crystal  symmetry  method  bulk modulus K [GPa]  experiment
NbSe3  P21/m  BEEF-vdW, Reuss's bound, as under hydrostatic pressure  17  -
chalcopyrite silver gallium disulfide  -  GGA-PBEsol  72  bulk modulus 67 GPa (chalcopyrite)